crystal; symmetry; theory; remark; enthalpy of formation [eV atom⁻¹]; measured
Sc3VP4 (scandium vanadium phosphide); P3m1, trigonal; r2SCAN; -; -1.4; -
As3I4PTe4; P3m1, trigonal; SCAN+rVV10; -; -0.2; -
CdSiPBi; I212121; LDA; -; 0.1; -
Mg-Ir-Ru-In compound Mg3Ir2RuIn3; P-62m, hexagonal; r2SCAN+SOC; -; -0.1; -
WNi2Al3; P4/mmm; PBEsol; -; -0.4; -
ZrWN2 (zirconium tungsten nitride); P-6, hexagonal; PBEsol; -; -1.2; -
HfZrV2Ge2; I4mm; HSE06; -; -0.8; -
In4PBiSb2; R3m; r2SCAN; -; -0.2; -
ordered K1.5Li0.5O; Ibam, orthorhombic; r2SCAN+D3(BJ); -; -1.3; -
Mg2O4Si; P-3m1, trigonal; SevenNet-l3i5 (machine-learned potential); -; -2.8; Mg2O4Si (Pnma): formation enthalpy -2174 kJ/mol (298 K)
CaMg2Al2Se6 (calcium magnesium aluminum selenide); P1, triclinic; BLYP; -; -1.4; -
TaPtSi (tantalum platinum silicide); P63mc, hexagonal; LDA; -; -0.6; -
La-In-Cu compound La2InCu; Fm-3m, cubic; BEEF-vdW; -; -0.3; -
ordered Ge0.5Si0.5O2; Cmmm, orthorhombic; vdW-DF2; doubtful: it includes the strain energy of another functional's geometry; -1.9; -
As3CuGePb; P1, triclinic; optB86b-vdW; doubtful: it includes the strain energy of another functional's geometry; 0.1; -
SrMgPdGe2; I-4m2; TM; -; -0.6; -
Zr6Ti4CuAg; I4/mmm; r2SCAN; -; 0.0; -
Se4Te4TiW3; Pmm2, orthorhombic; rVV10; -; -0.3; -
Pt2CuIn; Cmmm; HSE06; doubtful: it includes the strain energy of another functional's geometry; -0.5; -
Ca2AuZn3; Cm; PET-OMat-S (machine-learned potential); -; -0.5; -
YCu3P2 (yttrium copper phosphide); P-3m1, trigonal; revTPSS; doubtful: it includes the strain energy of another functional's geometry; -0.6; -
Lu-Pd-Ag compound Lu2PdAg; P4/mmm, tetragonal; MS1; -; -0.7; -
RbSr2TaO5 (rubidium strontium tantalum oxide); Immm, orthorhombic; SevenNet-l3i5 (machine-learned potential); -; -2.7; -
K4Pd2S5O; Cm; HSE06; -; -0.6; -
Mn-Al-Pb compound MnAlPb; I4mm, tetragonal; WC; -; 0.3; -
SrMg2O3 (strontium magnesium oxide); Immm, orthorhombic; PBEsol; -; -2.7; -
KAuTe (potassium gold telluride); P63/mmc, hexagonal; mBEEF; -; -0.9; -
LaPt2AgSi2 (lanthanum platinum silver silicide); P-3m1, trigonal; r2SCAN+SOC; -; -0.8; -
Na2MgC2O6; R-3; AM05; doubtful: it includes the strain energy of another functional's geometry; -1.9; -
ordered CsAlSe0.5S1.5; Pm, monoclinic; r2SCAN+D4; doubtful: it includes the strain energy of another functional's geometry; -1.5; -
AuAgF6 (gold silver fluoride); P312, trigonal; PBEsol; -; -1.0; -
Cd3ZnSe4; I-42m; WC; doubtful: it includes the strain energy of another functional's geometry; -0.6; -